## orthorhombic Y2Ti3Sn4 (space group Pnma)
r2SCAN results
states at the Fermi level per eV per atom of its element (Y 4d): 0.45
states at the Fermi level per eV per atom of its element (Ti 3d): 1.00
states at the Fermi level per eV per atom of its element (Sn 5s): 0.012
states at the Fermi level per eV per atom of its element (Sn 5p): 0.18

## NiGa4Al (space group I4/mcm)
r2SCAN results
states at the Fermi level per eV per atom of its element (Ni 3d): 0.19
states at the Fermi level per eV per atom of its element (Ga 4s): 0.058
states at the Fermi level per eV per atom of its element (Ga 4p): 0.11
states at the Fermi level per eV per atom of its element (Al 3p): 0.10

## orthorhombic Sr2PdGa3 (space group Pmm2)
r2SCAN results
states at the Fermi level per eV per atom of its element (Sr 4d): 0.47
states at the Fermi level per eV per atom of its element (Pd 4d): 0.23
states at the Fermi level per eV per atom of its element (Ga 4s): 0.036
states at the Fermi level per eV per atom of its element (Ga 4p): 0.64

## orthorhombic Ta2V (space group Cmcm)
r2SCAN results
states at the Fermi level per eV per atom of its element (Ta 5d): 0.33
states at the Fermi level per eV per atom of its element (V 3d): 0.63

## Sc4Ni2GaGe4 (space group C2/m)
r2SCAN results
states at the Fermi level per eV per atom of its element (Sc 3d): 0.45
states at the Fermi level per eV per atom of its element (Ni 3d): 0.48
states at the Fermi level per eV per atom of its element (Ga 4s): 0.016
states at the Fermi level per eV per atom of its element (Ga 4p): 0.13
states at the Fermi level per eV per atom of its element (Ge 4s): 0.007
states at the Fermi level per eV per atom of its element (Ge 4p): 0.19

## La7Pt4Au (space group Cm)
r2SCAN results
states at the Fermi level per eV per atom of its element (La 5d): 0.93
states at the Fermi level per eV per atom of its element (La 4f): 0.099
states at the Fermi level per eV per atom of its element (Pt 5d): 0.085
states at the Fermi level per eV per atom of its element (Au 5d): 0.056

## tetragonal Zr3AuIn2 (space group P4/mmm)
r2SCAN results
states at the Fermi level per eV per atom of its element (Zr 4d): 1.00
states at the Fermi level per eV per atom of its element (Au 5d): 0.12
states at the Fermi level per eV per atom of its element (In 5s): 0.018
states at the Fermi level per eV per atom of its element (In 5p): 0.19

## tetragonal Zr5Mn4Rh (space group P4/mmm)
r2SCAN results
states at the Fermi level per eV per atom of its element (Zr 4d): 0.79
states at the Fermi level per eV per atom of its element (Mn 3d): 0.81
states at the Fermi level per eV per atom of its element (Rh 4d): 0.47

## tetragonal Mg4Pd15Te (space group P4/mmm)
r2SCAN results
states at the Fermi level per eV per atom of its element (Pd 4d): 0.88
states at the Fermi level per eV per atom of its element (Te 5s): 0.021
states at the Fermi level per eV per atom of its element (Te 5p): 0.63

## monoclinic Hf5TaC4 (space group C2/m)
r2SCAN results
states at the Fermi level per eV per atom of its element (Hf 5d): 0.76
states at the Fermi level per eV per atom of its element (Ta 5d): 0.27
states at the Fermi level per eV per atom of its element (C 2p): 0.14

## cubic HfNiPtIn (space group F-43m)
r2SCAN results
states at the Fermi level per eV per atom of its element (Hf 5d): 0.70
states at the Fermi level per eV per atom of its element (Ni 3d): 0.76
states at the Fermi level per eV per atom of its element (Pt 5d): 0.30
states at the Fermi level per eV per atom of its element (In 5s): 0.031
states at the Fermi level per eV per atom of its element (In 5p): 0.33

## orthorhombic La2Ni2In (space group Cmmm)
r2SCAN results
states at the Fermi level per eV per atom of its element (La 5d): 0.68
states at the Fermi level per eV per atom of its element (La 4f): 0.078
states at the Fermi level per eV per atom of its element (Ni 3d): 0.38
states at the Fermi level per eV per atom of its element (In 5s): 0.045
states at the Fermi level per eV per atom of its element (In 5p): 0.48

## orthorhombic Ag2MnSbS4 (space group Pmn2_1)
r2SCAN results
states at the Fermi level per eV per atom of its element (Ag 4d): 0.031
states at the Fermi level per eV per atom of its element (Mn 3d): 0.069
states at the Fermi level per eV per atom of its element (Sb 5s): 0.037
states at the Fermi level per eV per atom of its element (Sb 5p): 0.020
states at the Fermi level per eV per atom of its element (S 3p): 0.084

## tetragonal Ti5NbGa4 (space group P4/mmm)
r2SCAN results
states at the Fermi level per eV per atom of its element (Ti 3d): 0.75
states at the Fermi level per eV per atom of its element (Nb 4d): 0.78
states at the Fermi level per eV per atom of its element (Ga 4s): 0.011
states at the Fermi level per eV per atom of its element (Ga 4p): 0.18

## CaZr4Rh5 (space group P4/mmm)
r2SCAN results
states at the Fermi level per eV per atom of its element (Ca 3d): 0.27
states at the Fermi level per eV per atom of its element (Zr 4d): 0.68
states at the Fermi level per eV per atom of its element (Rh 4d): 0.51

## Cu6AlO8Cl (space group R-3m)
r2SCAN results
states at the Fermi level per eV per atom of its element (Cu 3d): 0.12
states at the Fermi level per eV per atom of its element (Al 3p): 0.004
states at the Fermi level per eV per atom of its element (Cl 3p): 0.006
states at the Fermi level per eV per atom of its element (O 2p): 0.096